With DFT-PBEsol, we obtain for cobalt as a solute on the (0001) face of Ru [P6$_{3}$/mmc, No. 194] (unreconstructed, B-type step (close-packed, triangular microfacet) on the vicinal (01$\bar{1}$9) surface, mean terrace width 10.5 Å, alternating A and B steps, one Co per 8.1 Å of step edge) (remark: the same calculation in r2SCAN+rVV10 missed its lab check) an E$_{terrace}$ − E$_{step}$ (total energies at the most stable site of each kind, positive if the step is preferred) of 0.16 eV, a change in step energy per unit length on moving Co from the terrace to the step of -19 meV/Å, a dilute-limit Boltzmann estimate of log10(best step site occupancy/best terrace site occupancy) at 25 °C of 2.6, a dilute-limit Boltzmann estimate of log10(best step site occupancy/best terrace site occupancy) at 200 °C of 1.7 and a dilute-limit Boltzmann estimate of log10(best step site occupancy/best terrace site occupancy) at 400 °C of 1.2.